First-principles data

1. CC(O)CHC(C)O* → CC(O)CHCO* + C* on Mo(111): rev-vdW-DF2 (remark: not checked against measurements) reaction energy for separately adsorbed reactants and products -0.14 eV
2. a-InGaZnO4 (cooling rate 270 K/ps), Ga atom (bonded to 4 O at 1.87 to 1.93 Å), pristine structure from quench run 8: LAK on r²SCAN geometries (remark: such values missed their lab check; a learned potential made the glass) ⁷¹Ga NMR quadrupolar coupling parameter C_Q -24.2 MHz
3. amorphous oxide of In and Zn in the atomic ratio 1:2, Zn atom (neighbours O at 2.00, 2.01, 2.03, 2.31, 2.33 and 2.45 Å; nearest metal Zn at 2.81 Å; 4.63 Å from the defect) at an O vacancy (charge +1; the missing O was bonded to 2 In and 1 Zn; nearest metals Zn at 1.7 Å, In at 1.8 Å, In at 2.3 Å, In at 3.3 Å and Zn at 3.6 Å): HSE06 on r²SCAN geometries (remark: not checked against measurements; a learned potential made the glass; the isotropic part lacks core polarization; this form is never the stable one in HSE06) ⁶⁷Zn isotropic hyperfine parameter A_iso 5.0 MHz, smallest-magnitude principal value of the ⁶⁷Zn hyperfine tensor 4.6 MHz, principal ⁶⁷Zn HFCC (middle in magnitude) 4.7 MHz, largest-magnitude principal value of the ⁶⁷Zn hyperfine tensor 5.7 MHz
4. three-Ga-backed N dangling-bond trap near the HfO2-on-GaN(0001) interface, d = 1.2 Å into GaN, interface 2: N-polar GaN(000-1)/HfO2: hybrid DFT (HSE06) (remark: one site in one model; shallow levels aren't counted) preferred charge state in the p-type limit (Fermi level at the GaN VBM) 0.00 e, stable charge state at the CBM of GaN -1 e
5. SiHOCH3 bound to the Si-terminated (210) face of HfSi (unit cell with b < c < a): RPBE//rev-vdW-DF2 (remark: the same calculation in rev-vdW-DF2 missed its lab check) ΔE_form (ref. CH4(g), H2O(g), SiH4(g), H2(g)) 0.36 eV
6. alpha-quartz SiO2 (P3221), As on Si's site, net spin 1 μB at charge 0 and 0 μB at charge -1: HISS + one-dimensional multiphonon theory with HSE06 coupling (remark: one charge is never the lowest (negative U); such values missed their lab check badly, and real capture can be far faster) direct non-radiative multiphonon capture cross-section for electrons at 300 K, defect initially in charge state 0 1.6e-18 cm²
7. a-InGaZnO (In:Ga:Zn = 1:3:6), O atom (bonded to 1 Ga and 3 Zn at 1.87 to 2.08 Å), pristine structure from quench run 2: DFT (r2SCAN) (remark: such values missed their lab check; a learned potential made the glass) nuclear quadrupole coupling constant C_Q of ¹⁷O 2.06 MHz, electric field gradient asymmetry parameter 0.45
8. hydroxylated α-phase Al2O3(0001) with 15.3 bridging OH per nm², after replacing 10.2 OH per nm² with Br, reaction OH(surface) + HBr(g) → Br(surface) + H2O(g), A = 1.37 nm² per surface cell: HSE06//r²SCAN+rVV10 (remark: not checked against measurements; a rebuilt layer, which a real surface needn't reach) cumulative average reaction energy up to this coverage, starting from zero 0.44 eV, average reaction energy from 5.1 per nm² to this coverage 0.52 eV
9. a-InGaZnO (In:Ga:Zn = 1:1:2), H atom (neighbours Zn at 1.65 Å (which has 3 O), In at 1.90 Å (4 O); nearest O at 2.77 and 2.78 Å) at an O vacancy holding one H (charge +1; as H on metal; the missing O was bonded to 1 In and 3 Zn; nearest metals Zn at 1.8 Å, In at 2.1 Å, Zn at 2.3 Å, Zn at 2.5 Å and Zn at 3.6 Å): DFT (r2SCAN) (remark: such values missed their lab check, which had only other elements; a learned potential made the glass) electric quadrupole coupling constant C_Q of the ²H nucleus 0.054 MHz, electric field gradient asymmetry parameter 0.50
10. the gas-phase reaction RhCp(CO)(py) → RhCp(py) + CO, py: pyridine: PBE0-D3(BJ) d(Rh-C) to the leaving ligand in the reactant 1.812 Å, total Wiberg-Mayer bond order to the leaving ligand 1.21, relaxed stretching force constant of the bond being broken 365 N/m, Σq_Bader over the atoms of the leaving ligand, reactant state -0.25 e, De to unrelaxed fragments 272 kJ mol⁻¹
11. dissociation of LaCl2(NCO) into LaCl(NCO) and Cl in the gas phase: r²SCAN-D4//ωB97X-D3(BJ) (remark: not checked against measurements) bond dissociation energy at 0 K 5.28 eV
12. alpha-molybdenum disilicide (I4/mmm, No. 139), P_Mo center: DFT (PBEsol) (remark: not checked against measurements) P_min, lowest principal value of the elastic dipole tensor Pij (P > 0 for expansion) 1.8 eV, P2, elastic dipole tensor eigenvalue with P1 ≤ P2 ≤ P3 (positive for expansion) 10.7 eV, P1 (elastic dipole principal values ordered P1 ≥ P2 ≥ P3, positive for dilatation of the crystal) 12.8 eV
13. a-InGaZnO (In:Ga:Zn = 5:1:3), O atom (bonded to 2 In and 1 Ga; 2.68 Å from the defect) at an O vacancy holding two H (charge +2; as one H on metal and a hydroxyl; the missing O was bonded to 3 In and 1 Ga; nearest metals Ga at 1.8 Å, In at 2.3 Å, In at 2.3 Å, In at 2.3 Å and In at 3.5 Å): DFT (r2SCAN) (remark: not checked against measurements; a learned potential made the glass; without the cell's charged background, about 0.2 eV higher per unit of positive charge; with the core hole its sign may differ) initial-state ΔBE(O 1s) vs. the O mean in the defect-free film -0.12 eV, initial-state contribution to the O 1s binding energy shift, referenced to the same atom with no defect present 0.17 eV
14. adsorbate-free monoclinic ZrO2(-111) surface, ordered monolayer of the sulfonic acid C8H18O3S (R-SO3H → RSO3* + H*, R = octyl, H* on a surface anion), coverage 4.51 molecules nm⁻², 2 per surface cell: r²SCAN+rVV10 on rev-vdW-DF2 geometries (remark: this kind of calculation missed its lab check; such changes were mostly too negative) coating-induced work function change Δφ from the vacuum level shift under flat-band conditions -0.39 eV
15. the gas-phase ion-pair formation e⁻ + Hf(CF3)(OMe)3 → Hf(CF3)(OMe)2⁺ (rearranged) + OCH3⁻ + e⁻: ωB97M-V//ωB97X-D3(BJ) (remark: not checked against measurements) thermodynamic energy threshold E_thr at 0 K 8.73 eV
16. TiN(111), with a full layer of O in the places of the next N, and H on one O in three, C atom (bonded to 3 H and Ga; one of 3 alike) of intact adsorbed GaMe3, coverage 1.08 per nm²: r²SCAN ΔSCF on r²SCAN+rVV10 geometries (remark: not checked against measurements; an idealized termination; the hole is probably overscreened in this small cell) C 1s core-level shift (CLS) referenced to C with 3 H and one Ga as bonded neighbors in the free TMGa molecule, corrected by adding the work function of the adsorbate-free surface -2.07 eV, final-state (screening) part of the C 1s shift (relative to C bonded to 3 H and Ga in gaseous GaMe3, after adding the adsorbate-free surface's work function) -1.46 eV